Simulation summary

According to AM05, Tl3SbI6 in Fm-3m (at 6 GPa) has a volume per atom of 38.0 Å3/atom.

According to PBE, TiPdGe in P-62m, hexagonal (-3% strain applied along the [11-20] axis) has a DOS within ~0.2 eV of EF of 0.511 states/eV per atom.

At the PBE level, Ga3ScO6 in R3, rhombohedral shows a volume per atom of 10.5 Å3/atom.

According to CHGNet 0.3.0 (machine-learned potential), orthorhombic ZnGeN2 in Pna21 (+3% uniaxial strain along [010], other dimensions held) has an energy difference ΔE with respect to the unstrained lattice of 6.876 meV atom⁻¹ and a tension-positive uniaxial stress of 5.899 GPa.